Calculations on the reaction O-H* + MoF6 → O-MoF5* + HF at a full inhibitor layer of (dimethylamino)trimethylsilane (bound by SiMe3(NMe2) + H* → SiC3H9* + C2H7N; 2.8 per nm²), less one molecule per cell, on amorphous SiO2 with 4.1 OH per nm² (1.45 nm² cell, gas at 10 Pa) with transition-state theory on optB88-vdW//r2SCAN+rVV10 (remark: not checked against measurements; one patch of a glass that a learned potential made; the slab has a lower form; with estimated vibrations) yield an Arrhenius activation energy referenced to the adsorbed state at 400 °C of 1.02 eV, a log10 of the first-order rate constant for reaction of the adsorbed species, in s⁻¹, at 400 °C of 3.6, a log10 of the backward rate constant (s⁻¹) at 400 °C of 6.6 and a log10 of the reactive sticking probability at 400 °C of -8.9.

Calculations on the reaction N-H* + SiMe2(C2H4CF3)(NMe2) → N-SiMe2(C2H4CF3)* + HNMe2 (SiMe2(C2H4CF3)(NMe2) = (dimethylamino)dimethyl(3,3,3-trifluoropropyl)silane) on NH2/NH-terminated amorphous Si3N4 (4.3 NH2/nm², 4.3 NH/nm²) (10 Pa gas pressure, 1.16 nm² cell) with transition-state theory on ωB97M-V//r2SCAN+rVV10 (remark: r2SCAN+rVV10 missed its lab check on sticking probabilities; its edge-sharing tetrahedra may be unusually reactive; one patch of a glass that a learned potential made; the slab has a lower form) yield an Arrhenius activation energy referenced to the adsorbed state at 250 °C of 1.41 eV, a log10 of the first-order rate constant for reaction of the adsorbed species, in s⁻¹, at 250 °C of -2.6, a log10 of the backward rate constant (s⁻¹) at 250 °C of -3.9 and a log10 of the reactive sticking probability at 250 °C of -13.1.

With transition-state theory on rev-vdW-DF2//r2SCAN+rVV10, we obtain for the reaction HfCpCl3 → C5H4Cl3Hf* + H* (by C-H scission; HfCpCl3 = trichloro(cyclopentadienyl)hafnium) at a full inhibitor layer of butanethiol (bound by BuSH → C4H9S* + ½ H2; 5.7 per nm²), less one molecule per cell, on clean ruthenium (0001) surface (10 Pa gas pressure, 1.57 nm² cell) (remark: not checked against measurements; an unconfirmed saddle; with estimated vibrations) an Arrhenius activation energy referenced to the adsorbed state at 250 °C of 1.17 eV, a log10 of the first-order rate constant for reaction of the adsorbed species, in s⁻¹, at 250 °C of 0.7, a log10 of the backward rate constant (s⁻¹) at 250 °C of 9.8 and a log10 of the reactive sticking probability at 250 °C of -13.7.

With transition-state theory on optB88-vdW//r2SCAN+rVV10, we obtain for the reaction O-H* + butanal → O-(butanal·H)* on TiN(111) with θ(O) = 1 at the next N sites and θ(H) = 1/3 on top of the O (10 Pa gas pressure, 0.93 nm² cell) (remark: r2SCAN+rVV10 missed its lab check on sticking probabilities) an Arrhenius activation energy referenced to the adsorbed state at 250 °C of 0.35 eV, a log10 of the first-order rate constant for reaction of the adsorbed species, in s⁻¹, at 250 °C of 8.2, a log10 of the backward rate constant (s⁻¹) at 250 °C of 10.7 and a log₁₀ of the forward reaction rate per surface site (s⁻¹) at 250 °C, back reaction ignored of 2.4.

Calculations on the reaction Hf(NMe2)4 → C8H23HfN4* + H* (by C-H scission; Hf(NMe2)4 = tetrakis(dimethylamido)hafnium) at a full inhibitor layer of ethanethiol (bound by EtSH → C2H5S* + ½ H2; 6.1 per nm²), less one molecule per cell, on clean tungsten (110) surface (10 Pa gas pressure, 1.48 nm² cell) with transition-state theory on r2SCAN+rVV10 (remark: not checked against measurements; the inhibitors move aside, over an unknown barrier; with estimated vibrations) yield an Arrhenius activation energy referenced to the adsorbed state at 250 °C of 0.79 eV, a log10 of the forward prefactor in s⁻¹ at 250 °C, with the adsorbed state as the initial state of 8.5, a log10 of the first-order rate constant for reaction of the adsorbed species, in s⁻¹, at 250 °C of 0.9, a log10 of the backward rate constant (s⁻¹) at 250 °C of 2.1 and a log10 of the reactive sticking probability at 250 °C of -12.6.

Calculations on the reaction O-H* + HfCp(NMe2)3 → O-Hf(C5H5)(NMe2)2* + HNMe2 (HfCp(NMe2)3 = (cyclopentadienyl)tris(dimethylamido)hafnium) at a full inhibitor layer of benzenethiol (bound by PhSH + OH* → C6H5S* + H2O; 4.2 per nm²) on amorphous HfO2 with 6.7 OH/nm² (10 Pa gas pressure, 1.19 nm² cell) with transition-state theory on rev-vdW-DF2//r2SCAN+rVV10 (remark: not checked against measurements; a higher saddle may lie on the way; a surface atom is drawn up, over an unknown barrier; an unconfirmed saddle; one patch of a glass that a learned potential made; with estimated vibrations) yield an Arrhenius activation energy referenced to the adsorbed state at 250 °C of 3.31 eV, a log10 of the first-order rate constant for reaction of the adsorbed species, in s⁻¹, at 250 °C of -23.8 and a log10 of the reactive sticking probability at 250 °C of -36.9.